Simulation summary

When PbTe3 in P4/mmm (compare: mixture) is calculated with RPBE against the same mixture relaxed again, the RPBE energy relative to the mixture of competing phases is 78 meV per atom.
When Pb2O3 in No. 14 (compare: mixture) is calculated with RPBE against the same mixture relaxed again, the RPBE energy relative to the mixture of competing phases is 24 meV per atom.
When Ba2Pd5Au12 in No. 166 (compare: mixture) is calculated with RPBE against the same mixture relaxed again, the RPBE energy relative to the mixture of competing phases is 2 meV per atom.
We ran RPBE against the same mixture relaxed again on V5B6 in No. 65 (compare: mixture) and found that its RPBE energy relative to the mixture of competing phases is 4 meV per atom.
When Fe2CuGe2 in No. 51 (compare: mixture) is calculated with RPBE against the same mixture relaxed again, the RPBE energy relative to the mixture of competing phases is -20 meV per atom.
When Ni3Si2 in Cmcm (compare: mixture) is calculated with RPBE against the same mixture relaxed again, the RPBE energy relative to the mixture of competing phases is 7 meV per atom.
We ran RPBE against the same mixture relaxed again on η-Hf3N2 (compare: mixture) and found that its RPBE energy relative to the mixture of competing phases is -23 meV per atom.